According to transition-state theory on rev-vdW-DF2//r2SCAN+rVV10, the reaction [C2H3O2]* + Hf(OtBu)4 → OtBu* + [C2H3O2]Hf(OtBu)3 (Hf(OtBu)4 = tetrakis(tert-butoxo)hafnium) at a full inhibitor layer of acetic acid (bound by AcOH + OH* → C2H3O2* + H2O; 3.4 per nm²), less one molecule per cell, on amorphous SiO₂ surface with an OH density of 4.1 nm⁻² (1.45 nm² cell, gas at 10 Pa) (remark: not checked against measurements; one patch of a glass that a learned potential made; the slab has a lower form; with estimated vibrations) has a log10 of the rate constant of the reaction from the adsorbed state in s⁻¹ (250 °C) of 2.8.

According to transition-state theory on HSE06-D3(BJ)//r2SCAN+rVV10, the reaction [C6H4N3]* + Ru(EtCp)2 → EtCp* + [C6H4N3]Ru(EtCp) (Ru(EtCp)2 = bis(ethylcyclopentadienyl)ruthenium) at a full inhibitor layer of benzotriazole (bound by benzotriazole + NH2* → C6H4N3* + NH3; 3.4 per nm²) on amorphous Si₃N₄ with 4.3 NH₂ and 4.3 NH per 100 Å² of surface (1.16 nm² cell, gas at 10 Pa) (remark: not checked against measurements; from a constrained structure, not a true saddle; its edge-sharing tetrahedra may be unusually reactive; one patch of a glass that a learned potential made; the slab has a lower form; with estimated vibrations) has a log10 of the rate constant of the reaction from the adsorbed state in s⁻¹ (250 °C) of -76.2.